First-principles data

At the PBEsol level, the LaSc2Ni (110) surface [P4/mmm, no. 123] (9.2 Å thick film) shows a surface energy σ of 1.06 J/m^2.